Sc4SnSe3 (Cmmm), -1.5% biaxial strain in the (010) plane
functional: DFT-HSE06
V/N: 20.9 Å³ per atom

ScHf2Ru9 (R-3m)
functional: MACE-MPA-0 (machine-learned potential)
heat of formation: -0.14 eV per atom